First-principles data

AlAs (F-43m) with Si on 6.25% of the As sites (1.4×10²¹ cm⁻³) (periodic array of neutral dopants, at the undoped r2SCAN lattice, no spin-orbit coupling) was studied in HSE06 on r2SCAN geometries (remark: not checked against measurements), where its impurity scattering potential for holes (rms matrix element times cell volume) at q = 0.78 Å⁻¹ and 0.18 eV from the valence band edge equals 120 eV Å³.
Within LAK on r2SCAN geometries, C-doped BP (F-43m, 3.12% of P sites substituted, 1.3×10²¹ cm⁻³) (periodic array of neutral dopants, at the undoped r2SCAN lattice, no spin-orbit coupling) (remark: not checked against measurements) is found to have an impurity scattering potential for holes (rms matrix element times cell volume) at q = 0.69 Å⁻¹ and 0.43 eV from the valence band edge of 24 eV Å³.